{"formula": "amorphous Al2O3 surface with an OH density of 7.2 nm⁻²", "case": "reaction O-H* + MoO2Cl2 → O-MoO2Cl* + HCl at a full inhibitor layer of butyltrihydroxysilane (bound by Si(nBu)(OH)3 + OH* → SiC4H11O3* + H2O; 3.6 per nm²), less one molecule per cell,, A = 1.11 nm², P = 10 Pa", "xc": "transition-state theory on rev-vdW-DF2//r2SCAN+rVV10", "remark": "not checked against measurements; an unconfirmed saddle; one patch of a glass that a learned potential made; the separated products may be too high; the slab has a lower form; with estimated vibrations", "log10(r_net / s⁻¹) per site at 250 °C, competing reactions neglected": 4.0, "log10(r_net / s⁻¹) per site at 400 °C, competing reactions neglected": 3.3, "log10(r_net / s⁻¹) per site at 550 °C, competing reactions neglected": 2.8}
{"formula": "a-InGaZnO4 at a low density of 5.24 g/cm³", "case": "O atom (bonded to 1 In and 2 Ga at 1.84 to 2.13 Å), defect-free quenched configuration #3", "xc": "HSE06 on r2SCAN geometries", "remark": "such values missed their lab check; a learned potential made the glass", "¹⁷O quadrupolar coupling constant C_Q [MHz]": 4.91}